Simulation summary

PBEsol gives the band of the bend of SiH bonded to three Si (2 modes per cell) at the reacting site before the step N-H* + Hf(NEtMe)4 → N-Hf(NEtMe)3* + HNEtMe on dimerized Si(100)-(2×1) slab with one Si–NH2 and one Si–H bond per dimer (all Si–NH2 on the same side of the row) (1.2 nm² cell) (remark: not checked against measurements) a surface-normal component of the infrared intensity per cell of 0.0 km/mol. r²SCAN+rVV10 predicts that the band of the bend of CH bonded to two C and Ir (mixed with the rock of CH2 bonded to two C; the 7th highest in wavenumber of 8 such; one mode per cell) at the reacting site after the step O-H* + Ir(EtCp)(cod) → O-Ir(cod)* + EtCpH (cod = 1,5-cyclooctadiene) on alpha-cristobalite SiO2 (101) surface carrying 4.9 × 10¹⁴ single silanols/cm² (1.6 nm² cell) (remark: not checked against measurements; the product may have lower forms) has a surface-normal component of the infrared intensity per cell of 2.2 km/mol. PBEsol gives the band of the rock of SiH3 bonded to O (mixed with the skeletal bend at SiH3 bonded to O; 2 modes per cell) at the reacting site after the step O-H* + SiH3(NiPr2) → O-SiH3* + HNiPr2 on a-InGaZnO4 with 6.9 surface OH sites per nm² (1.2 nm² cell) (remark: not checked against measurements; one small patch, and a learned potential made the glass; the product may have lower forms; rough, from few k-points) a total in-plane IR intensity per cell (both components added) of 73 km/mol. rev-vdW-DF2 predicts that the band of the antisymmetric Ti-Cl stretch of Cl bonded to Hf and Ti (mixed with the antisymmetric Hf-O stretch of OH bonded to two Hf; one mode per cell) at the reacting site after the step O-H* + TiCl4 → O-TiCl3* + HCl on hydroxylated (-111)-oriented monoclinic HfO2 surface with 2.3 × 10¹⁴ terminal and 2.3 × 10¹⁴ bridging OH per cm² (1.3 nm² cell) (remark: not checked against measurements; the product may have lower forms; less sure, as it couples to atoms that were held) has a surface-normal component of the infrared intensity per cell of 0.1 km/mol. r²SCAN+rVV10 predicts that the band of the Ge-Si stretch of SiH bonded to two Cl and Ge (one mode per cell) at the reacting site after the step SiH2Cl2(g) → SiHCl2* + H* (at the two atoms of one dimer (bare Ge and bare Ge)) on bare Ge(001)-2×1 (2.6 nm² cell) (remark: not checked against measurements; the product may have lower forms) has a surface-normal component of the infrared intensity per cell of 0.1 km/mol. PBEsol gives the band of the skeletal bend at CH bonded to two C and Hf (mixed with the bend of CH bonded to two C and Hf; 2 modes per cell) at the reacting site after the step N-H* + Hf(MeCp)2Me(OMe) → N-Hf(MeCp)2(OMe)* + CH4 on β-Si3N4(0001) with 6.0 NH2 and 6.0 NH per nm² (1.5 nm² cell) (remark: not checked against measurements; the product may have lower forms) a surface-normal component of the infrared intensity per cell of 6.3 km/mol. r²SCAN+rVV10 predicts that the band of the antisymmetric Cu-O stretch of O bonded to three Cu (2 modes per cell) at the reacting site after the step RuO4 → RuO3* + O* on bare Cu(111) (0.9 nm² cell) (remark: not checked against measurements; the product may have lower forms) has a surface-normal component of the infrared intensity per cell of 0.0 km/mol. PBEsol gives the band of the C-H stretch of CH3 bonded to N (the 4th highest in wavenumber of 4 such; one mode per cell) at the reacting site after the step Ti(NMe2)4 → Ti(NMe2)3* + NMe2* on Ru(0001) with no preadsorbed species (1.0 nm² cell) (remark: not checked against measurements; the product may have lower forms) a surface-normal component of the infrared intensity per cell of 0.6 km/mol. rev-vdW-DF2 predicts that the band of the umbrella of CH3 bonded to Mo and Si (mixed with the antisymmetric deformation of CH3 bonded to Mo and Si; 3 modes per cell) at the reacting site after the step SiHMe3 → SiMe3* + H* on Mo(110) with no preadsorbed species (1.1 nm² cell) (remark: not checked against measurements; the product may have lower forms) has a surface-normal component of the infrared intensity per cell of 2.3 km/mol. PBEsol gives the band of the rock of CH3 bonded to Al (mixed with the bend of OH bonded to two Al; antisymmetric Al-C stretch of CH3 bonded to Al; the 3rd highest in wavenumber of 3 such; 7 modes per cell) at the reacting site after the step O-SiMe3* + Al2Me6 → O-Al2Me5* + SiMe4 (earlier: SiMe3(NMe2) binds at O-H and loses NMe2 as HNMe2) on hydroxylated α-Al2O3(0001), with 15.3 bridging OH per nm² (1.4 nm² cell) (remark: not checked against measurements; the product may have lower forms; less sure, as it couples to atoms that were held; rough, from few k-points) a total in-plane IR intensity per cell (both components added) of 650 km/mol. rev-vdW-DF2 predicts that the band of the bend of CH bonded to two C and Ru (the 6th highest in wavenumber of 6 such; 3 modes per cell) at the reacting site after the step RuCp2 → Ru(C5H5)* + C5H5* on Al(111) with no preadsorbed species (1.1 nm² cell) (remark: not checked against measurements; the product may have lower forms) has a surface-normal component of the infrared intensity per cell of 49 km/mol. rev-vdW-DF2 gives the band of the skeletal bend at CH bonded to two C and Ir (mixed with the Ir-C stretch of CH bonded to two C and Ir; the 2nd highest in wavenumber of 4 such; one mode per cell) at the reacting site after the step RuCp2 → Ru(C5H5)* + C5H5* on Ir(111) with no preadsorbed species (1.0 nm² cell) (remark: not checked against measurements; the product may have lower forms) a surface-normal component of the infrared intensity per cell of 0.0 km/mol.